When Cu substituting for Al at the coincidence interface of NiAl(110) with Ta-terminated WC-type TaN(0001) (most stable site, one solute atom per 1.51 nm², matched at 13:20 surface cells, rotated by 16.1°, TaN strained by 1.5% and -0.6%) is calculated with r²SCAN (remark: an idealized interface, with no sites tried inside the TaN), the solute-to-nearest-Al distance for the Cu solute is 2.43 Å, the solute-to-nearest-Ni distance for the Cu solute is 2.44 Å, the solute-to-nearest-Ta distance for the Cu solute is 2.57 Å, the Cu solute charge from Bader analysis is -0.46 e, the μ_Hirshfeld(Cu solute) is 0.00 Bohr magnetons and the volume of the Voronoi polyhedron around the Cu solute is 13.1 Å3.